compound; case; functional; remark; result
amorphous In-Ga-Zn-O (In:Ga:Zn = 2:2:1); "H atom (of a hydroxyl; nearest O at 0.969 and 2.12 Å; its O has Zn at 2.07 Å (which has 4 O), In at 2.22 Å (5 O), In at 2.32 Å (6 O)) at interstitial H (charge -1; as a hydroxyl; nearest metals Zn at 2.4 Å, Zn at 2.5 Å, In at 2.8 Å, In at 2.9 Å and In at 2.9 Å)"; LAK on r2SCAN geometries; "such values missed their lab check, which had only other elements; a learned potential made the glass; metals trap two of the electrons, and in HSE06 such forms are almost never as stable as charge +1; includes a lasting rearrangement of the glass"; "²H quadrupole coupling C_Q (eQV_zz/h) 0.286 MHz; EFG tensor asymmetry 0.05"
interstitial hydrogen close to the interface between Al2O3 and GaN(0001); 2.0 Å into the amorphous Al2O3 from interface 2, the N face, (000-1), of GaN against Al2O3, bonded to 1 O at charge +1, bonded to 2 Al at charge -1, Fermi level at the VBM of GaN, against H2 molecules; r²SCAN; "one site in one model; its depth differs with its charge; not checked against measurements"; ΔHf (q = -1) 2.91 eV
underdense amorphous InGaZnO4 of density 4.75 g/cm³; "O atom (neighbours Zn at 1.88 Å (which has 3 O), Zn at 1.92 Å (4 O), In at 2.08 Å (6 O); 2.48 Å from the defect) with the most spin in its sphere at interstitial H (charge 0; as H on metal; nearest metals Zn at 1.6 Å, In at 2.1 Å, Zn at 3.2 Å, In at 3.5 Å and Ga at 3.6 Å)"; LAK on r2SCAN geometries; "a learned potential made the glass; the structure isn't a minimum in HSE06; this form is never the stable one in HSE06"; "s-orbital spin population in the atom's PAW sphere 0.005 electrons; p-projected spin density integrated over the atomic PAW sphere 0.172 electrons"
silylated SiO2 (α-cristobalite, (101) face) with 2.4 –OSi(CH₃)₃ and 2.4 residual OH per nm²; "surface C atom (bonded to 3 H, and to N of the adsorbate; 5.4 Å above the adsorbate-free surface's top heavy atom) beside reacted Sn(NMe2)4 (split into C4H12N2Sn (with no bond to the surface), C2H6N (on Si) and C3H9N (with CH3 from the slab, with no bond to the surface)), adsorption density 0.61 nm⁻²"; r2SCAN ΔSCF on r2SCAN+rVV10 geometries; "its lab check passed, but had no case like this; one of several forms of this termination; other products may be lower"; carbon 1s ionisation energy referred to the adsorbate-free surface's vacuum level after calibration against a single measured line 290.79 eV